We ran HSE06 on RbN3 (R-3m) and found that its atomic volume is 24 Å³ per atom. When intermetallic Y2ZnAl (P4/mmm, no. 123) is calculated with PBEsol, the atomic volume is 22 Å³ per atom. When MgZnO2 (R3m) is calculated with r2SCAN, the atomic volume is 12 Å³ per atom. When HgAl4As4S (R3m, no. 160) is calculated with HSE06, the atomic volume is 23 Å³ per atom. When AlBAsSb (Pmm2, no. 25) (biaxially strained by -1% in the (001) plane) is calculated with PBEsol, the atomic volume is 20 Å³ per atom. When aluminum vanadium oxide (AlVO4) (F-43m, no. 216) (biaxially strained by -1% in the (001) plane) is calculated with r²SCAN-L, the atomic volume is 21 Å³ per atom. We ran r²SCAN+SOC on Cd2SnSiBi4 (I-42m) and found that its atomic volume is 36 Å³ per atom. We ran AM05 on intermetallic LaPdZn2 (R3m, no. 160) and found that its atomic volume is 20 Å³ per atom.